Ti₄AgGa₅ [P4/mmm, #123]
functional: r²SCAN
interband ε2 (0.5 eV): 34
interband ε2 (0.75 eV): 25
interband ε2 (1 eV): 23
interband ε2 (1.25 eV): 26
interband ε2 (1.5 eV): 24
interband ε2 (2 eV): 18

Y₆CuS₅ [C2/m, #12]
functional: r²SCAN
mean Bader basin volume (Y): 15.5 Å³
mean Bader basin volume (Cu): 29.4 Å³
mean Bader basin volume (S): 27.2 Å³

AuO [I4₁/a, #88]
functional: r²SCAN
mean Bader basin volume (Au): 18.5 Å³
mean Bader basin volume (O): 10.0 Å³

InBi₅ [Cmmm, #65]
functional: r2SCAN+rVV10
absorption of a small sphere in water (400 to 700 nm): 8.4 μm²/μm³
absorption of a small sphere in water (700 to 1350 nm): 1.9 μm²/μm³